According to r²SCAN+U, the hafnium vanadium oxide HfVO4 (space group P2/c) has an average volume per atom of 10.3 A^3/atom.
At the r²SCAN level, the sodium magnesium fluoride Na2Mg3F8 (space group R-3m) shows an average volume per atom of 12.4 A^3/atom.
According to r²SCAN, Sc5ZrCo4 intermetallic (space group P4/mmm) has an average volume per atom of 17.2 A^3/atom.
According to r²SCAN, the dysprosium nickel silicide Dy3NiSi2 (space group Pnma) has an average volume per atom of 21.6 A^3/atom.